First-principles data

Compound	Space group	Case	Theory	Work function φ [eV]	lab value
orthorhombic W₂C	-	(111) facet	DFT (r2SCAN)	4.17	W2C (phase not stated): work function 4.58 eV (Richardson value, A = 190 A/cm2K2, thermionic emission)
LaPd2Al2	P4/nmm	(103) surface	DFT (r2SCAN)	3.76	-